DFT results

Crystal & Symmetry & Case & Theory & Result \\
\hline
FeNiB & - & (010) film, approximately 8 Å in thickness, {100}-oriented in the parent tetragonal frame, palladium in place of the outermost iron & DFT-PBEsol & calculated band gap 0.0 eV \\
orthorhombic Zn$_{2}$Cd$_{2}$S$_{3}$Se & No. 38 & - & DFT-r2SCAN & volume 23 Å³/atom \\
B11 TiAg & - & (100)-oriented surface, 8.6 Å slab & DFT-PBEsol & surface energy 1.8 J/m2 \\
trigonal Ga$_{5}$Al$_{3}$N$_{8}$ & No. 156 & neutral gallium vacancy (V$_{\mathrm{Ga}}$) (site 5 of 5), simulation box of 48 atoms & DFT-PBEsol & net spin moment of the cell 3 μB; largest spin moment on one atom 0.277 μB \\